First-principles data

Q: What does r2SCAN+rVV10 give for the reaction O-H* + Mo(C6H6)2 → O-Mo(C6H6)(C6H6·H)* on a-HfO2 with a surface OH coverage of 6.7 per nm² (1.19 nm² of surface per supercell) (remark: this method missed its lab check on barriers; a lower path may exist; one patch of a glass that a learned potential made)?
A: The activation barrier (from the adsorbed state) is 1.64 eV.

Q: What does ωB97M-V/SMD//B3LYP-D4 with no outer waters give for [Co(NH3)5(H2O)]²⁺(aq) (octahedral, S = 3/2)?
A: The HOMO energy is -9.090 eV, the LUMO energy (may be a diffuse state) is 0.657 eV, the continuum solvation energy is -794.9 kJ/mol and the dipole moment (about the center of mass) is 1.88 D.